Computed values

wolframite-type gallium tantalate in P2/c, #13 by DFT-HSE06 => formation energy -2.53 eV per atom
LaGaF in R-3m by r2SCAN+rVV10 => shear modulus 51 GPa, Young's modulus 127 GPa
ZnAl2SnP4 in I-4, interstitial H by r2SCAN+rVV10 (remark: may include the filling of a band) => binding energy of one added H atom -1.66 eV
Al2Ni6Co14YB6 in R3m, #160 by DFT-r2SCAN => volume 10.1 Å³ per atom
Ca6Au2Si9 in Fmmm by DFT-r2SCAN => net magnetic moment 0.00 μB per atom
SnZn16Cd8Mg7Te32 in P1, #1 by HSEsol => calculated band gap 1.20 eV
RhYO3 in Pnma, #62 by DFT-r2SCAN => net magnetic moment 0.00 μB per atom
SnMgNa2S4 in P2/m, #10 by r2SCAN+rVV10 => net magnetic moment 0.00 μB per atom